DFT results

Within r2SCAN, trigonal BaGeTeO₆ (#149) is found to have a ΔE_f of -1.96 eV per atom.
MgZrTc4 (F-43m) was studied in r2SCAN, where its mean atomic volume equals 16.6 Å³/atom.
Within r2SCAN, trigonal hafnium zirconium selenide Hf₂ZrSe₆ (#162) is found to have a ΔE_f of -1.56 eV per atom.
Within r2SCAN+D4, monoclinic CuAuH₂S₂ (#13) (remark: without LO-TO splitting) is found to have a highest optical phonon frequency at Γ of 2496 cm-1.
Cs2Sn2O3 (R3m) was studied in r2SCAN+rVV10, where its ΔE_f equals -1.61 eV per atom.
Within r2SCAN, from the Fermi surface, orthorhombic Zr₂HI₃Br₃ (#38) is found to have a mean plasma energy ħω_p of 1.70 eV.
Rb2HgF4 (I4/mmm) was studied in r2SCAN (remark: without LO-TO splitting), where its highest optical phonon frequency at Γ equals 379 cm-1.
Within PBEsol, from the optical spectrum, Mg5HfAl2B4 (P-6m2) (wavelength: 532, thickness: 10) is found to have a plasma frequency of the conduction electrons of 4.91 eV.